Computed values

| crystal | space group | case | functional | remark | calculated E_gap [eV] | measured |
|---|---|---|---|---|---|---|
| AgRu4Ir | P3m1, #156 | - | HSE06 | - | 0.0 | - |
| Ti2CN | C2/m, #12 | - | WC | - | 0.0 | - |
| Ag3CoTi4 | P4/mmm, #123 | - | HSE06 | - | 0.0 | - |
| CuLu3GeS7 | P63, #173 | at a pressure of 2.5 GPa | HSE06 | - | 2.8 | - |
| VHgS2 | Pmc21, #26 | alternating spin-up and spin-down (100) planes | v2-sregTM | - | 0.0 | - |
| SnAl2SrBa2O9 | P-3m1, #164 | biaxially strained by +0.75% in the (0001) plane | TM | - | 0.0 | - |
| Ca6Si2NF | Fm-3m, #225 | - | M05 | - | 1.1 | - |
| YZnGa | Imm2 | -3% uniaxial strain along [001] | OFR2 | - | 0.0 | - |
| ZrTaRu2 | P4/mmm | +2.4% uniaxial strain along [100] | HSE06 | - | 0.0 | - |
| RuNbN | P4/nmm, #129 | - | WC | - | 0.0 | - |
| CrMg4STe4 | I-4, #82 | - | PBEsol | doubtful: the gap is so narrow that the bands may be crossed or inverted | 0.1 | - |
| MgScAlTe4 | I-4 | - | HSE06 | - | 2.2 | - |
| CrV2B6 | P6/mmm, #191 | - | PBEsol+DMFT | - | 0.0 | - |
| Au2Co7Y3 | R-3m, #166 | - | PBEsol+DMFT | - | 0.0 | - |
| Nb3As2 | P4/m, #83 | - | r2SCAN | - | 0.0 | - |
| In2Ga2SSe5 | P-3m1 | - | HSE06+D3(BJ) | doubtful | 0.4 | - |
| Sn2SeSO10 | C2, #5 | at a pressure of 4.5 GPa | PBEsol | - | 2.4 | - |
| MoVSi | Pnma, #62 | using the HfMoSi cell parameters | r2SCAN | - | 0.0 | - |
| hcp Cr | - | - | LDA | - | 0.0 | Cr (bcc, Im-3m): band gap 0 eV (a metal, no gap) |
| Pd5Co | Cmmm, #65 | at a pressure of 2.5 GPa | PBEsol | - | 0.0 | - |
| Ir3Fe13 | P4/mmm, #123 | - | HSE06 | - | 0.0 | - |
| Sn4Ni8CaSr | I422, #97 | biaxially strained by +0.8% in the (110) plane | MS-B86bl | - | 0.0 | - |
| MoC | F-43m, #216 | - | GW (G0W0@PBE) | - | 0.0 | MoC (phase not stated): band gap 0 eV (a metal, no gap) |
| PdPtFeMn | Imm2, #44 | - | PBEsol+DMFT | - | 0.0 | - |
| AgCu2Al4 | Cmmm | - | HSE06 | - | 0.0 | - |
| Mn4CaBaSb4 | Pm, #6 | - | HSE06 | - | 0.0 | - |
| Hg4GeSTe4 | I4mm, #107 | using the Pb4GeSTe4 cell parameters | PBEsol | - | 0.0 | - |
| InMg2SrGe | I4mm, #107 | at a pressure of 3 GPa | r2SCAN | - | 0.0 | - |
| C11H15CuCl2N2O2 | P1 | at 4 GPa | DD-PBE0 | - | 2.1 | - |
| CdAg2STe | P3m1, #156 | - | BEEF-vdW | - | 0.0 | - |
| Ga2B6N5P3 | P3m1, #156 | using the Al2B6N5P3 cell parameters | GFN1-xTB (tight binding) | - | 1.0 | - |
| HfPt2S2Se4 | Cm | - | HSE06+D3 | - | 1.4 | - |